DFT results

- ordered In0.5Ga0.5N [Cm, No. 8], under uniaxial strain of -1.5% in the [001] direction: PBEsol cell length a 5.844 Å, lattice parameter b 10.11 Å, cell length c 5.348 Å, volumetric mass density 6.701 g cm⁻³, avg. NN distance rNN 1.990 Å, shortest N–neighbor distance in the first coordination shell 1.925 Å
- copper(I) tetrachloroaluminate (CuAlCl4) [P2/m, No. 10], under uniaxial strain of +2.4% in the [100] direction: PBE+D3(BJ) cell length a 5.889 Å, lattice parameter b 3.456 Å, cell length c 6.238 Å, volumetric mass density 3.042 g cm⁻³, avg. NN distance rNN 2.348 Å, shortest Cu–neighbor distance in the first coordination shell 2.458 Å
- RuNiGe4 [R-3m]: r2SCAN cell length a 4.063 Å, cell length c 20.20 Å, volumetric mass density 7.768 g cm⁻³, avg. NN distance rNN 2.472 Å, shortest Ni–neighbor distance in the first coordination shell 2.449 Å, maximum distance from Ni to its first-shell neighbors 2.484 Å
- ordered GaAs0.25Sb0.75 [Cm, No. 8], external pressure of 1 GPa: r2SCAN cell length a 14.02 Å, lattice parameter b 4.239 Å, cell length c 7.329 Å, volumetric mass density 5.568 g cm⁻³, avg. NN distance rNN 2.543 Å, shortest As–neighbor distance in the first coordination shell 2.454 Å